| crystal | space group | method | energy at which direct absorption first reaches 1 per micrometre [eV] | computed absorption edge offset above E<sub>g</sub> [eV] | energy at which direct absorption first reaches 10 per micrometre [eV] | direct optical absorption coefficient α at λ = 589 nm [per μm] | ideal solar cell efficiency η (thickness L = 0.5 μm, direct absorption) [%] |
|---|---|---|---|---|---|---|---|
| C<sub>8</sub>H<sub>12</sub>F<sub>6</sub>N<sub>4</sub>O<sub>6</sub>S<sub>2</sub>Zn | No. 2 | r²SCAN+rVV10 shifted to the HSE06 gap | 6.60 | 0.35 | 7.33 | 0.00 | 0.0 |
| C<sub>21</sub>H<sub>12</sub>ClN<sub>3</sub>O | No. 2 | r²SCAN+rVV10 shifted to the HSE06 gap | 3.10 | 0.04 | 3.21 | 0.00 | 3.3 |
| C20H14CdN16S2 | P-1 | r²SCAN+rVV10 shifted to the HSE06 gap | 3.83 | 0.15 | 4.50 | 0.00 | 0.3 |
| K2BiHCl6 | P1 | r²SCAN shifted to the HSE06 gap + SOC | 3.92 | 0.03 | 3.97 | 0.00 | 0.1 |
| KYMgBr6 | P-31c | r²SCAN+rVV10 shifted to the HSE06 gap | 5.62 | 0.11 | 5.69 | 0.00 | 0.0 |
| ZnGeF<sub>4</sub> | No. 15 | r²SCAN+rVV10 shifted to the HSE06 gap | 4.64 | 0.67 | 4.77 | 0.00 | 0.0 |
| RbBaUO<sub>4</sub> | No. 107 | r²SCAN+U shifted to the HSE06 gap | 5.19 | 1.53 | 5.60 | 0.00 | 0.1 |
| Fr2KI3 | P-3m1 | r²SCAN+rVV10 shifted to the HSE06 gap | 4.63 | 0.04 | 5.39 | 0.00 | 0.0 |
| malayaite (CaSnSiO<sub>5</sub>) | - | r²SCAN shifted to the HSE06 gap | 5.88 | 0.55 | 6.64 | 0.00 | 0.0 |
| C<sub>15</sub>H<sub>17</sub>N<sub>3</sub>O<sub>4</sub> | No. 2 | r²SCAN+rVV10 shifted to the HSE06 gap | 3.61 | 0.09 | 3.87 | 0.00 | 0.8 |
| Na<sub>2</sub>VPN<sub>4</sub> | No. 82 | r²SCAN shifted to the HSE06 gap | 3.19 | 0.06 | 3.41 | 0.00 | 2.8 |
| C<sub>15</sub>H<sub>14</sub>BrN<sub>2</sub>O<sub>3</sub>V | No. 7 | r²SCAN+rVV10 shifted to the HSE06 gap | 3.38 | 0.02 | 3.42 | 0.00 | 1.8 |